* Ba₂Ir₃O₉ (barium iridium oxide) [I23], iron-on-iridium substitution (FeIr), substitution level 1/6: DFT (PBEsol) density of states within about 0.4 eV of the Fermi level 0.582 states/eV per atom, spin polarisation near the Fermi level -4.16 %, net spin moment of the cell 2.47 μB, largest spin moment on one atom 1.948 μB
* Ag2HgGeS2Te2 [Fmm2]: SevenNet-0 (machine-learned potential) (remark: doubtful: it relaxed to a cell whose proportions differ from the given one's by over 8%; without LO-TO splitting) highest zone-center phonon frequency 309 cm⁻¹
* Zr₂TiMoSe₈ (zirconium titanium molybdenum selenide) [C2/m], two-dimensional structure, N = 2 layers: HSE06 hybrid DFT density of states within about 0.2 eV of the Fermi level 0.393 states/eV per atom
* V₅P₃ (vanadium phosphide) [P6₃/mcm], neutral phosphorus antisite on the vanadium site (P_{V}) (8-fold site), 32-atom supercell: DFT-LDA density of states within about 0.4 eV of the Fermi level 0.882 states/eV per atom
* LaNi3Cu [Imma], neutral Ni vacancy (8-fold site), 30-atom cell, from the pure elements: WC (remark: doubtful: it includes the strain energy of another functional's geometry) formation energy 1.05 eV
* orthorhombic perovskite CaO₃Ru, (001) surface, 7.9 Å thick film: HSE06 hybrid DFT density of states within about 0.2 eV of the Fermi level 0.105 states/eV per atom, spin polarisation near the Fermi level -100 %
* intermetallic LaAuZn₂In [I4̄m2], lead-on-indium substitution (PbIn), substitution level 1/5: PET-OMat-S (machine-learned potential) substitution energy 0.32 eV
* NaSSeY [R3m]: DFT (PBEsol) bulk modulus 45 GPa
* Pd6AuSn12 [R-3], neutral Au-on-Sn antisite (4-fold site), 38-atom cell: r2SCAN+rVV10 density of states within about 0.4 eV of the Fermi level 0.422 states/eV per atom
* YSc4 [I4/mmm]: PET-OMAD-S (machine-learned potential) lowest optical phonon at the zone centre (negative if imaginary) 82.44 cm⁻¹
* Sc5GeS4, (110) film, about 12 Å thick ({210} on the underlying cubic axes): HSE06 hybrid DFT calculated band gap 0.00 eV
* In₅N₃P₂ [R3m], neutral phosphorus vacancy (VP) (site 1 of 2), 30-atom supercell: DFT (PBEsol) (remark: doubtful: it relaxed to a cell whose proportions differ from the given one's by over 8%) density of states within about 0.4 eV of the Fermi level 0.159 states/eV per atom